DFT results

Formula, Space group, Theory, Result
Al5NAs4, Imm2, PET-OMat-S (machine-learned potential), shear modulus (Hill average) 42.18 GPa; Young's modulus (Hill average) 106.8 GPa; Poisson's ratio (Hill average) 0.266; longitudinal speed of sound in a polycrystal 5.992 km/s; transverse speed of sound in a polycrystal 3.386 km/s; elastic Debye temperature 411.4 K
K5AuO2Se, P4/mmm, PBEsol, shear modulus (Hill average) 12.38 GPa; Young's modulus (Hill average) 32.14 GPa; elastic constant C11 49.07 GPa; elastic constant C12 7.83 GPa; elastic constant C13 14.72 GPa
Ta5NbN6, Imm2, PET-MAD-S 1.6 (machine-learned potential), shear modulus (Hill average) 177.3 GPa; Young's modulus (Hill average) 438.1 GPa; Poisson's ratio (Hill average) 0.235; longitudinal speed of sound in a polycrystal 6.255 km/s; transverse speed of sound in a polycrystal 3.680 km/s; elastic Debye temperature 539.0 K
Zn₆HfMg, "P4/mmm, No. 123", PET-OMat-S (machine-learned potential), shear modulus (Hill average) 42.36 GPa; Young's modulus (Hill average) 107.0 GPa; elastic constant C11 132.1 GPa; elastic constant C12 34.71 GPa; elastic constant C13 59.12 GPa; elastic constant C33 108.9 GPa
Hf₂SrBa₂O₇, "I4/mmm, No. 139", PET-MAD-S 1.6 (machine-learned potential), shear modulus (Hill average) 77.01 GPa; Young's modulus (Hill average) 193.2 GPa; elastic constant C11 282.9 GPa; elastic constant C12 60.67 GPa; elastic constant C13 65.70 GPa; elastic constant C33 231.7 GPa
AgCaP, "P6₃/mmc, No. 194", PBEsol, shear modulus (Hill average) 39.39 GPa; Young's modulus (Hill average) 99.46 GPa; Poisson's ratio (Hill average) 0.263; longitudinal speed of sound in a polycrystal 4.995 km/s; transverse speed of sound in a polycrystal 2.834 km/s; elastic Debye temperature 344.5 K
Sn3SiS8, P-4, PBEsol, shear modulus (Hill average) 9.95 GPa; Young's modulus (Hill average) 24.81 GPa; highest zone-centre vibration of the computed cell 528.9 cm⁻¹; energy of mixing from SiS2 and SnS2 in the I-42d structure -6.517 meV/atom; Poisson's ratio (Hill average) 0.246; longitudinal speed of sound in a polycrystal 2.945 km/s
CdLiCsTe₂, "I-4m2, No. 119", PET-OMat-S (machine-learned potential), shear modulus (Hill average) 9.23 GPa; Young's modulus (Hill average) 23.35 GPa; elastic constant C11 37.57 GPa; elastic constant C12 6.55 GPa; elastic constant C13 9.87 GPa; elastic constant C33 23.46 GPa